Relaxed structures from a DFT study of these cases:
- bulk polar (Pca21) Hf0.5Zr0.5O2; ordered alloy, stress-free
- bulk bcc W; stress-free
- a shorted capacitor of polar (Pca21) Hf0.5Zr0.5O2 (001) between W(110) electrodes; 8 cation planes thick, ordered alloy, bcc W strained to fit the film, abrupt single-domain model

They can include metastable forms, forms that only their symmetry keeps from distorting, and reference structures, such as a clean host or a free molecule. Many lattices were held, and may come from another functional. Learned potentials proposed many of the starting structures, and made any amorphous part.

A periodic stack of film and electrode (21 Hf, 90 O, 6 Sr, 55 W and 21 Zr atoms), relaxed in r2SCAN+rVV10 with its third lattice vector free:
193
Lattice="5.2453 0 0 0.0046 15.1053 0 -0.6746 -2.562 32.3915" pbc="T T T"
Zr 2.51 7.556 0.041
Hf 5.05 15.057 -0.001
Hf 5.089 10.037 0.098
O 3.354 0.944 0.647
O 0.729 6.64 0.577
O 3.362 11.001 0.633
O 0.734 1.579 0.739
O 3.411 5.976 0.759
O 0.79 11.651 0.789
O 1.387 9.004 1.125
O 3.999 13.613 1.145
O 3.989 3.537 1.19
O 1.342 4.055 1.189
O 4.02 8.619 1.207
O 1.362 14.115 1.17
Zr 2.768 -0.039 2.495
Hf 0.155 2.621 2.512
Zr 2.783 4.939 2.547
Hf 0.15 7.624 2.487
Zr 2.76 10.025 2.506
Hf 0.16 12.718 2.511
O 1.927 6.692 3.107
O 4.548 10.982 3.134
O 4.555 0.909 3.161
O 1.932 1.677 3.159
O 4.565 5.934 3.185
O 1.921 11.738 3.175
O 3.844 8.622 3.718
O 1.192 9.029 3.693
O 3.852 13.663 3.719
O 1.215 14.09 3.731
O 3.867 3.57 3.754
O 1.216 4.004 3.751
Hf 5.053 -0.079 5.029
Hf 5.061 4.946 5.049
Zr 2.44 7.643 5.022
Hf 5.058 9.99 5.009
Zr 2.437 12.691 5.042
Zr 2.433 2.609 5.061
O 3.276 0.863 5.64
O 3.271 5.895 5.625
O 0.651 6.688 5.644
O 3.283 10.936 5.619
O 0.646 11.724 5.648
O 0.642 1.654 5.663
O 1.356 9.042 6.242
O 3.994 3.568 6.286
O 1.348 4.006 6.284
O 4.002 8.603 6.252
O 4.001 13.641 6.267
O 1.351 14.08 6.27
Hf 0.164 7.664 7.534
Zr 2.788 9.996 7.543
Hf 0.165 12.699 7.544
Zr 2.784 -0.076 7.565
Hf 0.161 2.627 7.561
Zr 2.786 4.959 7.571
O 4.589 0.869 8.144
O 1.962 1.697 8.118
O 4.594 5.905 8.131
O 1.962 6.733 8.105
O 4.59 10.941 8.129
O 1.964 11.766 8.105
O 3.882 3.561 8.81
O 1.236 4.014 8.81
O 3.881 8.597 8.783
O 1.235 9.05 8.78
O 3.884 13.63 8.798
O 1.237 14.082 8.8
Hf -0.188 9.997 10.035
Hf -0.192 -0.076 10.052
Zr 2.432 2.599 10.074
Hf -0.191 4.96 10.057
Zr 2.435 7.634 10.051
Zr 2.435 12.669 10.062
O 3.223 5.833 10.544
O 3.23 10.869 10.542
O 3.224 0.796 10.553
O 0.595 1.716 10.579
O 0.598 6.752 10.566
O 0.601 11.784 10.571
O 3.971 3.549 11.344
O 1.323 4.033 11.343
O 3.978 8.585 11.319
O 1.329 9.068 11.317
O 3.978 13.617 11.336
O 1.329 14.101 11.334
Hf 0.193 7.681 12.532
Zr 2.812 9.973 12.544
Hf 0.196 12.714 12.548
Zr 2.808 -0.1 12.56
Hf 0.189 2.643 12.555
Zr 2.807 4.939 12.567
O 4.651 0.819 12.921
O 2.031 1.739 12.893
O 4.656 5.857 12.909
O 2.031 6.78 12.881
O 4.652 10.893 12.913
O 2.037 11.811 12.886
O 1.328 -0.999 13.901
O 3.977 3.519 13.904
O 1.323 4.038 13.907
O 3.98 8.554 13.881
O 1.327 9.075 13.883
O 3.98 13.588 13.9
Hf -0.147 0.058 14.907
Zr 2.484 2.458 14.925
Hf -0.151 5.108 14.899
Zr 2.485 7.507 14.913
Hf -0.146 10.129 14.894
Zr 2.491 12.523 14.922
O 3.126 0.557 15.202
O 0.507 1.934 15.206
O 3.118 5.599 15.167
O 0.511 6.98 15.209
O 3.126 10.618 15.192
O 0.514 12.005 15.198
O 0.117 -0.254 16.877
O 2.715 2.737 16.909
O 0.071 4.807 16.878
O 2.748 7.755 16.896
O 0.125 9.824 16.862
O 2.752 12.784 16.909
Sr 2.67 0.025 17.579
Sr 0.042 2.478 17.577
Sr 2.675 5.083 17.569
Sr 0.048 7.503 17.583
Sr 2.669 10.097 17.581
Sr 0.047 12.526 17.581
W 0.397 -0.757 20.809
W 2.324 3.358 20.815
W 4.713 4.741 20.807
W 1.841 6.107 20.845
W 3.258 12.964 20.804
W 2.793 0.611 20.862
W -0.073 1.994 20.866
W 4.207 7.472 20.863
W 1.364 8.848 20.856
W 3.768 10.213 20.857
W 0.893 11.591 20.853
W 1.833 -1.449 22.962
W 4.218 -0.081 22.967
W 1.354 1.304 22.972
W 3.737 2.687 22.974
W 0.883 4.059 22.974
W 3.265 5.415 22.981
W 0.4 6.787 22.992
W 2.788 8.167 22.993
W -0.073 9.54 22.992
W 2.312 10.915 22.989
W 4.693 12.291 22.968
W 0.404 -0.761 25.178
W 2.784 0.617 25.17
W -0.076 1.998 25.17
W 2.3 3.364 25.198
W 4.692 4.73 25.204
W 1.843 6.103 25.2
W 4.232 7.482 25.199
W 1.363 8.853 25.216
W 3.747 10.228 25.208
W 0.883 11.595 25.19
W 3.267 12.973 25.188
W 1.81 -1.458 27.372
W 4.222 -0.074 27.359
W 1.351 1.292 27.369
W 3.721 2.68 27.403
W 0.867 4.059 27.418
W 3.255 5.394 27.44
W 0.393 6.767 27.405
W 2.778 8.152 27.406
W -0.076 9.573 27.436
W 2.302 10.924 27.431
W 4.677 12.292 27.434
W 3.216 -2.043 29.521
W 2.738 0.517 29.46
W -0.029 2.031 29.462
W 4.282 7.503 29.533
W 1.449 8.796 29.465
W 0.3 -0.763 29.629
W 2.316 3.273 29.647
W 1.796 5.966 29.637
W 0.861 11.719 29.627
W 4.605 4.581 29.671
W 3.737 10.131 29.681
O 0.682 7.432 30.884
O 3.534 6.177 30.986
O 2.673 11.655 30.977
O 0.002 0.812 31.141
O 2.6 1.682 31.165
O -0.097 10.848 31.225
Zr 1.716 0.066 32.375
Hf 4.348 2.357 32.352
Zr 1.739 10.117 32.355

A periodic stack of film and electrode (21 Hf, 90 O, 6 Sr, 55 W and 21 Zr atoms), relaxed in r2SCAN+rVV10 with its third lattice vector free:
193
Lattice="5.2453 0 0 0.0046 15.1053 0 1.125 -4.2004 32.3786" pbc="T T T"
O 3.275 0.295 0.598
O 0.401 6.8 0.575
O 0.269 2.544 0.693
O 2.908 4.756 0.668
O 4.479 12.205 0.835
O 3.98 8.85 1.214
O 1.408 9.22 1.236
O 1.406 13.751 1.281
Hf 0.182 7.82 2.261
Zr 2.726 -0.242 2.443
Hf 0.189 12.543 2.523
Hf 0.213 2.422 2.641
Zr 2.862 5.09 2.6
Zr 2.799 9.832 2.584
O 2.004 1.568 3.018
O 1.965 6.773 3.031
O 4.598 0.735 3.106
O 4.636 5.932 3.091
O 1.942 11.623 3.119
O 4.574 10.86 3.284
O 3.917 3.477 3.564
O 1.292 3.977 3.575
O 3.895 13.527 3.602
O 3.918 8.496 3.79
O 1.278 8.988 3.816
O 1.254 13.991 3.79
Hf 5.133 4.949 4.921
Hf 5.093 -0.202 4.988
Zr 2.526 2.532 4.962
Zr 2.457 7.622 5.028
Hf 5.078 9.89 5.047
Zr 2.465 12.564 4.987
O 0.691 1.586 5.498
O 3.303 5.799 5.491
O 3.318 0.804 5.592
O 0.71 6.58 5.694
O 3.305 10.849 5.7
O 0.703 11.628 5.686
O 4.071 3.516 6.141
O 1.42 3.901 6.152
O 4.026 13.547 6.205
O 4.011 8.496 6.303
O 1.373 8.949 6.318
O 1.389 13.987 6.259
Hf 5.433 2.552 7.442
Zr 2.808 -0.166 7.51
Zr 2.803 4.902 7.461
Hf 5.441 12.607 7.521
Hf 5.443 7.598 7.564
Zr 2.815 9.914 7.579
O 4.61 0.819 8.097
O 1.963 1.598 8.055
O 4.585 5.848 8.119
O 1.98 6.621 8.145
O 4.604 10.882 8.197
O 1.963 11.661 8.17
O 3.886 3.498 8.687
O 1.239 3.927 8.693
O 3.9 13.57 8.749
O 1.253 -1.107 8.766
O 3.908 8.525 8.818
O 1.261 8.957 8.829
Hf 5.089 -0.165 10.011
Zr 2.469 2.54 9.982
Hf 5.09 4.88 9.99
Zr 2.468 7.578 10.088
Hf 5.088 9.903 10.084
Zr 2.47 12.601 10.052
O 3.299 0.79 10.594
O 0.678 1.579 10.612
O 3.311 5.815 10.622
O 0.668 6.611 10.661
O 3.3 10.848 10.667
O 0.675 11.652 10.674
O 4.023 3.492 11.233
O 1.385 3.926 11.23
O 1.372 -1.103 11.28
O 4.019 8.52 11.337
O 1.372 8.963 11.35
O 4.03 13.57 11.275
Zr 2.81 -0.158 12.538
Hf 5.43 2.548 12.489
Zr 2.809 4.892 12.529
Hf 5.434 12.609 12.548
Hf 5.444 7.585 12.59
Zr 2.824 9.927 12.611
O 4.606 0.807 13.123
O 1.963 1.604 13.094
O 4.626 5.809 13.123
O 2.005 6.663 13.12
O 4.642 10.841 13.15
O 1.999 11.709 13.11
O 3.895 -1.552 13.796
O 1.25 -1.093 13.805
O 3.904 3.472 13.78
O 1.255 3.92 13.76
O 3.933 8.507 13.861
O 1.283 8.976 13.897
Hf 5.056 -0.158 15.038
Zr 2.447 2.485 15.014
Hf 5.075 4.836 15.008
Zr 2.467 7.588 15.112
Hf 5.08 9.913 15.109
Zr 2.431 12.647 15.064
O 3.241 0.728 15.549
O 3.31 5.801 15.54
O 3.26 10.853 15.51
O 0.657 6.62 15.574
O 0.655 11.683 15.561
O 0.635 1.564 15.661
O 3.989 -1.564 16.349
O 1.349 3.821 16.292
O 1.275 -1.045 16.37
O 3.951 3.523 16.36
O 3.951 8.612 16.393
O 1.314 8.896 16.529
Hf 5.375 2.582 17.534
Zr 2.713 4.865 17.532
Hf 5.281 7.45 17.508
Zr 2.776 10.081 17.534
Hf 5.437 12.638 17.542
Zr 2.834 -0.323 17.621
O 2.145 12.012 17.828
O 0.788 5.62 17.947
O 4.766 10.754 17.872
O 4.127 1.127 18.03
O 3.363 6.741 17.975
O 1.488 1.205 18.416
W 2.161 12.242 19.938
W 0.751 5.294 19.952
W 3.232 6.76 19.998
W 4.923 10.749 19.955
W 4.472 -1.546 20.126
W 1.554 -0.17 20.111
W 4.089 1.206 20.093
W 1.356 2.604 20.092
W 3.686 3.951 20.128
W 5.529 8.099 20.265
W 2.627 9.441 20.262
W 5.971 -2.246 22.26
W 3.096 -0.861 22.272
W 5.503 0.535 22.284
W 2.642 1.882 22.284
W 5.058 3.277 22.268
W 2.181 4.659 22.256
W 4.559 6.007 22.297
W 1.691 7.349 22.316
W 4.07 8.77 22.328
W 1.208 10.184 22.313
W 3.59 11.517 22.287
W 2.166 -2.898 24.495
W 4.558 -1.534 24.484
W 1.694 -0.178 24.488
W 4.082 1.205 24.488
W 1.23 2.592 24.486
W 3.598 3.943 24.468
W 5.986 5.318 24.485
W 3.132 6.694 24.485
W 5.512 8.081 24.512
W 2.628 9.453 24.507
W 5.007 10.825 24.502
W 5.981 -2.213 26.72
W 3.139 -0.829 26.702
W 5.53 0.55 26.697
W 2.671 1.908 26.691
W 5.052 3.258 26.689
W 2.209 4.672 26.707
W 4.558 5.996 26.651
W 1.688 7.385 26.714
W 1.2 10.171 26.741
W 3.582 11.523 26.727
W 4.047 8.722 26.759
W 1.836 -0.076 28.828
W 3.651 3.942 28.794
W 5.989 5.319 28.775
W 5.487 7.981 28.796
W 2.523 9.485 28.835
W 4.686 -1.432 28.874
W 4.175 1.214 28.898
W 1.289 2.618 28.872
W 4.92 10.848 28.911
W 2.228 -2.726 28.957
W 3.166 6.652 29.237
O 5.636 -2.798 30.204
O 6.031 9.418 30.208
O 3.18 10.911 30.248
O 3.163 6.709 31.09
Sr 3.962 8.877 31.789
Sr 1.218 0.608 31.976
Sr 6.26 6.034 31.992
Sr 1.378 -4.099 32.1
Sr 3.982 -1.759 32.054
Sr 3.704 3.294 32.157
